| Formula | Symmetry | Method | Remark | Result |
|---|---|---|---|---|
| C$_{14}$H$_{13}$N$_3$OS | #2 | r2SCAN+rVV10 shifted to the HSE06 gap | - | RI (long-wavelength limit) 1.83; ε$_∞$ 3.33; 589 nm refractive index 1.88; long-wavelength refractive-index anisotropy 0.427; Δn at 589 nm 0.485; Abbe's number 19 |
| Fr$_4$KF$_5$ | #87 | r²SCAN | - | energy above the convex hull 22 meV atom⁻¹; calculated density 6.27 g/cm^3; formation energy per atom including spin-orbit coupling -2.776 eV per atom |
| Y$_3$VFe$_8$ | #160 | r²SCAN | metallic, and in good metals electrons carry most of the heat | K/G 1.73; longitudinal wave velocity 5.30 km/s; v$_t$ 3.03 km/s; v$_m$ 3.37 km/s; Debye characteristic temperature 399 K; κ$_{min}$ 1.0 W m⁻¹ K⁻¹ |
| SmFe3(BO3)4 | R32 | r2SCAN+U | - | ⟨V$_{Bader}$⟩(Sm) 15.4 Å3; ⟨V$_{Bader}$⟩(Fe) 7.6 Å3; ⟨V$_{Bader}$⟩(B) 1.5 Å3; ⟨V$_{Bader}$⟩(O) 13.2 Å3 |
| MgIn$_5$ | #187 | r²SCAN | - | CIELAB lightness 97; a* value 0.00; b* value 0.00; C* value in CIELAB color space 0.00 |
| C17H15CdNO6 | #15 | HSE | - | calculated bandgap 4.27 eV |
| RbNpTiO$_5$ | #15 | r²SCAN | - | density of states effective mass for electrons 3.7 m0; effective density of states in the conduction band at 300 K 1.8e+20 cm^-3; energy separation to the next conduction band of the same spin 0.11 eV; energy offset to the CBM of the other spin channel 0.65 eV; m$_h$ 5.8 m0; hole density-of-states effective mass 4.9 m0 |
| SnF$_4$ | #141 | r2SCAN+SOC | - | magnitude of the valence-band spin splitting 0.00 meV; valence-band spin-splitting coefficient α 0.00 eV Å; magnitude of the conduction-band spin splitting 0.00 meV; spin-splitting strength α in the conduction band 0.00 eV Å |
| V$_5$Mn$_4$P$_4$ | #87 | r²SCAN | - | atomic volume 12.2 A^3/atom |
| LaMg$_3$ | #225 | r²SCAN | - | C$_{11}$ 63.6 GPa; C$_{12}$ 26.0 GPa; C$_{44}$ 38.8 GPa |
| InTiSbO$_6$ | #163 | r²SCAN | - | bulk modulus 170 GPa |
| FeCuSb | R3m | r²SCAN | - | calculated SOC-corrected band gap 0.00 eV |